formula  symmetry  system  functional  remark  result
GaN (gallium nitride)  -  Si_N, neutral spin-1/2 defects at 1×10²⁰ cm⁻³, direction-averaged  HSE06 (partly with r2SCAN force constants) + T-matrix and Boltzmann transport  the same calculation in r2SCAN missed its lab check; leaves out scattering by the defect's spin or reorientation; the change in the bonds probably reaches beyond the atoms calculated; from a small supercell, whose images affect the defect strongly  κL reduction at room temperature 69 %; additional thermal resistivity at room temperature 9.4 m K/kW
InP (indium phosphide)  -  Cl_P, zero net charge, vacancy-interstitial-type complex with chlorine off-center, concentration 1x10^20 cm^-3  r2SCAN + T-matrix and Boltzmann transport  this method missed its lab check; rough, as an atom is too loosely held to be harmonic  κL reduction at room temperature 79 %; additional thermal resistivity at room temperature 58 m K/kW
rutile SnO2  P42/mnm  As on O's site, charge +5, As relaxed off the site, like an interstitial beside a vacancy, no free-carrier scattering, 1e20 defects/cm³, averaged over directions  r2SCAN + T-matrix and Boltzmann transport  this method missed its lab check on dopants that give free carriers; the defect's scattering is probably a little low; its structure depends on the supercell's size  κL reduction at room temperature 58 %; additional thermal resistivity at room temperature 29 m K/kW
wurtzite ZnO  P63mc  Cr on Zn's site, charge +1, 3 unpaired electrons, no free-carrier scattering, 1e20 defects/cm³, averaged over directions  HSE06 (partly with r2SCAN force constants) + T-matrix and Boltzmann transport  the same calculation in r2SCAN missed its lab check on dopants that give free carriers; the defect's scattering is probably a little low; leaves out scattering by the defect's spin or reorientation  κL reduction at room temperature 30 %; additional thermal resistivity at room temperature 8.0 m K/kW
ZnSe (zinc selenide)  -  Ge_Zn, charge +2, defect conc. 1E20 cm-3, w/o free-carrier scattering  PBEsol (partly with r2SCAN force constants) + T-matrix and Boltzmann transport  the same calculation in r2SCAN missed its lab check on dopants that give free carriers; the defect's scattering is probably a little low; the change in the bonds probably reaches beyond the atoms calculated  κL reduction at room temperature 16 %; additional thermal resistivity at room temperature 10 m K/kW
wurtzite AlN  P63mc  Co on Al's site, charge +2, no free-carrier scattering, 1e20 defects/cm³, averaged over directions  PBEsol (partly with r2SCAN force constants) + T-matrix and Boltzmann transport  the same calculation in r2SCAN missed its lab check on dopants that give free carriers; the defect's scattering is probably a little low; from a small supercell, whose images affect the defect strongly  κL reduction at room temperature 49 %; additional thermal resistivity at room temperature 3.1 m K/kW
AlSb (aluminum antimonide)  -  Mg_i, charge +2, defect conc. 1E20 cm-3, w/o free-carrier scattering  PBEsol (partly with r2SCAN force constants) + T-matrix and Boltzmann transport  the same calculation in r2SCAN missed its lab check on dopants that give free carriers; the defect's scattering is probably a little low  κL reduction at room temperature 29 %; additional thermal resistivity at room temperature 10 m K/kW
3C-SiC  F-43m  Cr on Si's site, charge +1, 1 unpaired electron, no free-carrier scattering, 1e20 defects/cm³  r2SCAN + T-matrix and Boltzmann transport  this method missed its lab check on dopants that give free carriers; the defect's scattering is probably a little low; leaves out scattering by the defect's spin or reorientation; may not be converged in the phonon mesh  κL reduction at room temperature 44 %; additional thermal resistivity at room temperature 1.6 m K/kW
β-Ga2O3  -  Gd_Ga, octahedral Ga position, charge q = 0, defect density 1e20 cm⁻³, isotropic average  HSE06 (partly with r2SCAN force constants) + T-matrix and Boltzmann transport  the same calculation in r2SCAN missed its lab check; probably a little high, from the phonon mesh  κL reduction at room temperature 25 %; additional thermal resistivity at room temperature 20 m K/kW
Si  -  Rh_Si, charge -1, defect conc. 1E20 cm-3, w/o free-carrier scattering  r2SCAN + T-matrix and Boltzmann transport  this method missed its lab check on dopants that give free carriers; rough, as its electronic state depends on the k-points; its structure depends on the supercell's size  κL reduction at room temperature 72 %; additional thermal resistivity at room temperature 15 m K/kW
β-Si3N4  P63/m  Ir on Si's site, charge +1, no free-carrier scattering, 1e20 defects/cm³, averaged over directions  r2SCAN + T-matrix and Boltzmann transport  this method missed its lab check on dopants that give free carriers; the defect's scattering is probably a little low; this method makes the pure crystal's conductivity far too high; a defect's relative effect may be much too large  κL reduction at room temperature 75 %